DFT results

GGA-PBEsol run on Ti at the Σ19 (116)[1-10] symmetric tilt grain boundary in bcc Mo, one solute atom per 0.61 nm² (remark: only its sign in r2SCAN was checked against measurements) finished: free-surface minus interface segregation energy per solute atom (Rice-Wang, negative = embrittling), with the solute at its as-cleaved surface site = 0.11 eV
RPBE run on Cl substituting for Cu at the (101)[010] symmetric tilt grain boundary in θ-CuAl2, one solute atom per 0.92 nm² (remark: not checked against measurements; a lower structure of the clean boundary exists) finished: Rice-Wang ΔW_sep per solute, most favorable free-surface site on either side of the fracture (< 0 embrittling) = -2.73 eV
r²SCAN run on Co segregant at the N-terminated Cu(111)/TiN(111) coincidence interface, A = 0.66 nm² per solute, coincidence lattice of 4:3 surface meshes, azimuthal rotation 30°, TiN strained by -2.4% and -2.4% (remark: this method missed its lab check; an idealized interface, with no sites tried inside the TiN) finished: change in Griffith work of interfacial separation per solute atom (Rice-Wang, negative if embrittling), solute on the TiN fracture surface = -0.89 eV, ΔW_sep/A, solute on the TiN fracture surface = -0.21 J m⁻²
GGA-PBEsol run on N at the Ru(0001)/β-Si₃N₄(0001) coincidence interface, A = 1.58 nm² per solute, coincidence lattice of 25:3 surface meshes, azimuthal rotation 30°, Si₃N₄ strained by 2.6% and 2.6% (remark: the same calculation in r2SCAN missed its lab check; an idealized interface, with no sites tried inside the Si3N4) finished: Rice-Wang change in cleavage work per impurity atom (negative when embrittling), impurity left on the Ru side of the cleaved interface = -1.00 eV
r²SCAN run on fcc Ir Σ7 (321)[1̄11] symmetrical tilt boundary containing B, areal solute density 1/0.83 nm⁻² (remark: only its sign was checked against measurements) finished: free-surface minus interface segregation energy per solute atom (Rice-Wang, negative = embrittling), with the solute at its as-cleaved surface site = -0.08 eV, work of separation with solute minus that without, per area (solute not moved to another surface site after cleavage) = -0.02 J m⁻²
RPBE run on Al dopant at the fcc-Cu Σ17[001](410) STGB, areal solute density 1/0.79 nm⁻² (remark: only its sign in r2SCAN was checked against measurements) finished: Rice-Wang ΔW_sep per solute, most favorable free-surface site on either side of the fracture (< 0 embrittling) = 0.10 eV
r²SCAN run on interstitial B at the (114)[1-10] symmetric tilt grain boundary in C11b WSi2, one solute atom per 0.82 nm² (remark: not checked against measurements) finished: Rice-Wang ΔW_sep per solute, most favorable free-surface site on either side of the fracture (< 0 embrittling) = -1.06 eV, ΔW_sep per unit area with the solute on its preferred fracture surface, at the most stable site = -0.21 J m⁻², fracture-surface segregation energy, lowest over the sites of both surfaces, relative to interstitial solute in bulk WSi₂ (negative = attractive) = -3.30 eV
r²SCAN run on H in an interstitial position at the (101) twin GB of C54 TiSi₂, area per solute 0.80 nm², axis convention a < b < c (remark: not checked against measurements; the host has moments that may be an artifact) finished: Rice-Wang ΔW_sep per solute, most favorable free-surface site on either side of the fracture (< 0 embrittling) = -1.07 eV, ΔW_sep per unit area with the solute on its preferred fracture surface, at the most stable site = -0.21 J m⁻², fracture-surface segregation energy, lowest over the sites of both surfaces, relative to interstitial solute in bulk TiSi₂ (negative = attractive) = -0.97 eV
RPBE run on nickel impurity at the (112̄2)[11̄00] symmetric tilt boundary in hexagonal close-packed ruthenium, areal solute density 1/0.95 nm⁻² (remark: only its sign in r2SCAN was checked against measurements) finished: Rice-Wang ΔW_sep per solute, most favorable free-surface site on either side of the fracture (< 0 embrittling) = -0.56 eV
RPBE run on F interstitial at the Σ5 (310)[001] symmetric tilt grain boundary in CsCl-type RuAl, areal solute density 1/0.84 nm⁻² (remark: not checked against measurements) finished: free-surface minus interface segregation energy per solute atom (Rice-Wang, negative = embrittling), with the solute at its as-cleaved surface site = -2.89 eV
GGA-PBEsol run on S substituting for Si at the coincidence interface of C54 TiSi2(001) with Ti-terminated TiN(111), one solute atom per 1.38 nm², matched at 7:19 surface cells, rotated by 4.2°, TiN strained by -3.1% and -3.6%, with a the shortest axis and c the longest (remark: the same calculation in r2SCAN missed its lab check; an idealized interface, with no sites tried inside the TiN; the host has moments that may be an artifact; the interface was relaxed in a higher electronic state; the conductor would break within itself first) finished: change in Griffith work of interfacial separation per solute atom (Rice-Wang, negative if embrittling), solute on the TiSi₂ fracture surface = 0.01 eV
GGA-PBEsol run on H segregant at the N-terminated Mo(110)/TiN(111) coincidence interface, A = 0.98 nm² per solute, coincidence lattice of 14:13 surface meshes, azimuthal rotation 0.8°, TiN strained by 0.2% and -2.7% (remark: the same calculation in r2SCAN missed its lab check; an idealized interface, with no sites tried inside the TiN; the fracture surfaces are metastable) finished: change in Griffith work of interfacial separation per solute atom (Rice-Wang, negative if embrittling), solute on the TiN fracture surface = -1.37 eV
r²SCAN run on substitutional Mo at the Ni site of the Σ5 (310)[001] symmetric tilt grain boundary in CsCl-type NiAl, areal solute density 1/0.78 nm⁻² (remark: not checked against measurements; the host has moments that may be an artifact) finished: free-surface minus interface segregation energy per solute atom (Rice-Wang, negative = embrittling), with the solute at its as-cleaved surface site = 1.24 eV, work of separation with solute minus that without, per area (solute not moved to another surface site after cleavage) = 0.26 J m⁻², free-surface segregation energy ΔE_seg^FS in NiAl, relative to the solute on a substitutional bulk site, with the solute where cleavage leaves it (negative = segregation favored) = -0.02 eV
r²SCAN run on Mn at the coincidence-type interphase boundary between (111)-oriented Cu and (0001)-oriented, Ta-terminated trigonal Ta₂N, A = 0.72 nm² per solute, coincidence lattice of 13:9 surface meshes, azimuthal rotation 13.9°, Ta₂N strained by -1.2% and -1.2% (remark: this method missed its lab check; an idealized interface, with no sites tried inside the Ta2N; the conductor would break within itself first) finished: change in Griffith work of interfacial separation per solute atom (Rice-Wang, negative if embrittling), solute on the Ta₂N fracture surface = 0.21 eV, ΔW_sep/A, solute on the Ta₂N fracture surface = 0.05 J m⁻²
RPBE run on S_Sc substitutional defect at the Al₃Sc(111)/Ru(0001) coincidence-lattice interface, areal solute density 1/0.87 nm⁻², commensurate 3:13 surface cells, θ = 16.1°, ε(Ru) = 2.7%, 2.7% (remark: the same calculation in r2SCAN missed its lab check; an idealized interface, with no sites tried inside the Ru; the conductor would break within itself first) finished: change in Griffith work of interfacial separation per solute atom (Rice-Wang, negative if embrittling), solute on the Al₃Sc fracture surface = -0.64 eV
r²SCAN run on F in an interstitial site at the (111) twin boundary of MnP-structured NiSi, areal solute density 1/1.14 nm⁻² (remark: not checked against measurements; the cut leaves faces that lie above the crystal's plain ones) finished: Rice-Wang ΔW_sep per solute, most favorable free-surface site on either side of the fracture (< 0 embrittling) = -3.70 eV, ΔW_sep per unit area with the solute on its preferred fracture surface, at the most stable site = -0.52 J m⁻², fracture-surface segregation energy, lowest over the sites of both surfaces, relative to interstitial solute in bulk NiSi (negative = attractive) = -5.26 eV